Q: What does r²SCAN with spin–orbit coupling give for n-type carriers in ZnIr₂Se₄ (Fd3̄m) (remark: The undoped crystal's own electrons and holes change the coefficient by 10 μV/K or more up to 10¹⁹ per cm³ at 900 K, and the second set's often at heavier doping and lower temperature too. Those values hang on the gap, and on giving electrons and holes the same relaxation time. r2SCAN usually makes a gap too narrow. HSE06 gives these bands a gap of 1.59 eV)?
A: The Seebeck coefficient S at T = 900 K and doping concentration 1e+18 cm⁻³ is -436 uV/K, the Seebeck coefficient S at T = 900 K and doping concentration 1e+19 cm⁻³ is -472 uV/K, the Seebeck coefficient S at T = 900 K and doping concentration 1e+20 cm⁻³ is -294 uV/K and the Seebeck coefficient S at T = 900 K and doping concentration 1e+21 cm⁻³ is -142 uV/K.

Task: estimate the hybrid DFT (HSE06) result for hole carriers in zircon-type HoPO₄.
Answer: Seebeck coefficient S at T = 900 K and doping concentration 1e+18 cm⁻³ 869 uV/K, Seebeck coefficient S at T = 900 K and doping concentration 1e+19 cm⁻³ 671 uV/K, Seebeck coefficient S at T = 900 K and doping concentration 1e+20 cm⁻³ 473 uV/K and Seebeck coefficient S at T = 900 K and doping concentration 1e+21 cm⁻³ 280 uV/K

Task: estimate the r²SCAN with spin–orbit coupling result for hole carriers in CaAl₂TiO₆ (C2/c) (remark: The holes are so heavy that they may hop rather than move in bands, which the calculation assumes).
Answer: Seebeck coefficient S at T = 900 K and doping concentration 1e+18 cm⁻³ 853 uV/K, Seebeck coefficient S at T = 900 K and doping concentration 1e+19 cm⁻³ 655 uV/K, Seebeck coefficient S at T = 900 K and doping concentration 1e+20 cm⁻³ 457 uV/K and Seebeck coefficient S at T = 900 K and doping concentration 1e+21 cm⁻³ 260 uV/K

Task: estimate the HSE06 with spin–orbit coupling result for hole carriers in K₃V₅O₁₄ (P31m).
Answer: Seebeck coefficient S at T = 900 K and doping concentration 1e+18 cm⁻³ 831 uV/K, Seebeck coefficient S at T = 900 K and doping concentration 1e+19 cm⁻³ 633 uV/K, Seebeck coefficient S at T = 900 K and doping concentration 1e+20 cm⁻³ 434 uV/K and Seebeck coefficient S at T = 900 K and doping concentration 1e+21 cm⁻³ 234 uV/K

Q: What does HSE06 with spin–orbit coupling give for holes in MgHgSe2 (Pmn21)?
A: The Seebeck coefficient S at T = 900 K and doping concentration 1e+18 cm⁻³ is 633 uV/K, the Seebeck coefficient S at T = 900 K and doping concentration 1e+19 cm⁻³ is 435 uV/K, the Seebeck coefficient S at T = 900 K and doping concentration 1e+20 cm⁻³ is 240 uV/K and the Seebeck coefficient S at T = 900 K and doping concentration 1e+21 cm⁻³ is 92 uV/K.

Q: What does HSE06 with spin–orbit coupling give for holes in CdAl4Sb4S (R3m)?
A: The Seebeck coefficient S at T = 900 K and doping concentration 1e+18 cm⁻³ is 516 uV/K, the Seebeck coefficient S at T = 900 K and doping concentration 1e+19 cm⁻³ is 322 uV/K, the Seebeck coefficient S at T = 900 K and doping concentration 1e+20 cm⁻³ is 161 uV/K and the Seebeck coefficient S at T = 900 K and doping concentration 1e+21 cm⁻³ is 74 uV/K.

Q: What does r²SCAN with spin–orbit coupling give for hole carriers in B₈O (Cm)?
A: The Seebeck coefficient S at T = 900 K and doping concentration 1e+18 cm⁻³ is 659 uV/K, the Seebeck coefficient S at T = 900 K and doping concentration 1e+19 cm⁻³ is 463 uV/K, the Seebeck coefficient S at T = 900 K and doping concentration 1e+20 cm⁻³ is 287 uV/K and the Seebeck coefficient S at T = 900 K and doping concentration 1e+21 cm⁻³ is 168 uV/K.

Q: What does HSE06 with spin–orbit coupling give for holes in Sr4Nb2O9 (P63/m)?
A: The Seebeck coefficient S at T = 900 K and doping concentration 1e+18 cm⁻³ is 827 uV/K, the Seebeck coefficient S at T = 900 K and doping concentration 1e+19 cm⁻³ is 628 uV/K, the Seebeck coefficient S at T = 900 K and doping concentration 1e+20 cm⁻³ is 430 uV/K and the Seebeck coefficient S at T = 900 K and doping concentration 1e+21 cm⁻³ is 231 uV/K.

Task: estimate the r²SCAN with spin–orbit coupling result for hole carriers in perovskite NaMgF₃ (Pnma) (remark: The holes are so heavy that they may hop rather than move in bands, which the calculation assumes).
Answer: Seebeck coefficient S at T = 900 K and doping concentration 1e+18 cm⁻³ 978 uV/K, Seebeck coefficient S at T = 900 K and doping concentration 1e+19 cm⁻³ 780 uV/K, Seebeck coefficient S at T = 900 K and doping concentration 1e+20 cm⁻³ 581 uV/K and Seebeck coefficient S at T = 900 K and doping concentration 1e+21 cm⁻³ 383 uV/K

Task: estimate the r²SCAN with spin–orbit coupling result for electrons in BaZn2P2 (I4/mmm) (remark: The undoped crystal's own electrons and holes change the coefficient by 10 μV/K or more up to 10¹⁸ per cm³ at 300 K, up to 10¹⁹ at 600 K and up to 10¹⁹ at 900 K, and the second set's often at heavier doping and lower temperature too. Those values hang on the gap, and on giving electrons and holes the same relaxation time. r2SCAN usually makes a gap too narrow. HSE06 gives these bands a gap of 0.53 eV).
Answer: Seebeck coefficient S at T = 900 K and doping concentration 1e+18 cm⁻³ -56 uV/K, Seebeck coefficient S at T = 900 K and doping concentration 1e+19 cm⁻³ -97 uV/K and Seebeck coefficient S at T = 900 K and doping concentration 1e+20 cm⁻³ -131 uV/K

Task: estimate the HSE06 with spin–orbit coupling result for holes in InS (R3m).
Answer: Seebeck coefficient S at T = 900 K and doping concentration 1e+18 cm⁻³ 608 uV/K, Seebeck coefficient S at T = 900 K and doping concentration 1e+19 cm⁻³ 411 uV/K, Seebeck coefficient S at T = 900 K and doping concentration 1e+20 cm⁻³ 220 uV/K and Seebeck coefficient S at T = 900 K and doping concentration 1e+21 cm⁻³ 73 uV/K

Q: What does HSE06 with spin–orbit coupling give for electrons in MgHgSi2P4 (I-4)?
A: The Seebeck coefficient S at T = 900 K and doping concentration 1e+18 cm⁻³ is -616 uV/K, the Seebeck coefficient S at T = 900 K and doping concentration 1e+19 cm⁻³ is -421 uV/K, the Seebeck coefficient S at T = 900 K and doping concentration 1e+20 cm⁻³ is -245 uV/K and the Seebeck coefficient S at T = 900 K and doping concentration 1e+21 cm⁻³ is -115 uV/K.

Q: What does r²SCAN with spin–orbit coupling give for n-type carriers in C₁₂H₁₂Br₂CdN₂O₂ (P1̄)?
A: The Seebeck coefficient S at T = 900 K and doping concentration 1e+18 cm⁻³ is -708 uV/K, the Seebeck coefficient S at T = 900 K and doping concentration 1e+19 cm⁻³ is -509 uV/K, the Seebeck coefficient S at T = 900 K and doping concentration 1e+20 cm⁻³ is -310 uV/K and the Seebeck coefficient S at T = 900 K and doping concentration 1e+21 cm⁻³ is -106 uV/K.

Task: estimate the r²SCAN with spin–orbit coupling result for n-type carriers in köttigite (Zn₃(AsO₄)₂·8H₂O).
Answer: Seebeck coefficient S at T = 900 K and doping concentration 1e+18 cm⁻³ -532 uV/K, Seebeck coefficient S at T = 900 K and doping concentration 1e+19 cm⁻³ -335 uV/K and Seebeck coefficient S at T = 900 K and doping concentration 1e+20 cm⁻³ -154 uV/K

Q: What does HSE06 with spin–orbit coupling give for hole carriers in erlichmanite (OsS₂)?
A: The Seebeck coefficient S at T = 900 K and doping concentration 1e+18 cm⁻³ is -285 uV/K, the Seebeck coefficient S at T = 900 K and doping concentration 1e+19 cm⁻³ is 108 uV/K, the Seebeck coefficient S at T = 900 K and doping concentration 1e+20 cm⁻³ is 437 uV/K and the Seebeck coefficient S at T = 900 K and doping concentration 1e+21 cm⁻³ is 256 uV/K.

Q: What does r²SCAN with spin–orbit coupling give for hole carriers in cubic AlSb?
A: The Seebeck coefficient S at T = 900 K and doping concentration 1e+18 cm⁻³ is 597 uV/K, the Seebeck coefficient S at T = 900 K and doping concentration 1e+19 cm⁻³ is 403 uV/K, the Seebeck coefficient S at T = 900 K and doping concentration 1e+20 cm⁻³ is 218 uV/K and the Seebeck coefficient S at T = 900 K and doping concentration 1e+21 cm⁻³ is 91 uV/K.